Computed values

[r²SCAN+rVV10] Pb2FeNaO6 (space group R3): largest local spin magnetic moment μ_spin = 2.341 μ_B